[ωB97M(2)//PBE0-D3(BJ)] gas-phase reaction MoEt6 + NH3 → MoEt5(NH2) + C2H6 (remark: not checked against measurements): molar enthalpy of reaction, Δ_rH_m, at 298 K = -108.7 kJ mol⁻¹
[ωB97M-V//ωB97X-D3(BJ)] gas-phase silylation Ir(acac)(cod) + Si2H6 → Ir(SiH3)(cod) + SiH3OC(CH3)(CHC(CH3)(O)), acac: acetylacetonate, cod: 1,5-cyclooctadiene (remark: not checked against measurements): H(products) − H(reactants) at 298 K = 117.6 kJ mol⁻¹, ΔG_rxn (100 °C, 1 bar) = 101.4 kJ mol⁻¹, ΔG_rxn (200 °C, 1 bar) = 97.2 kJ mol⁻¹, ΔG_rxn (300 °C, 1 bar) = 93.0 kJ mol⁻¹, ΔG_rxn (400 °C, 1 bar) = 88.8 kJ mol⁻¹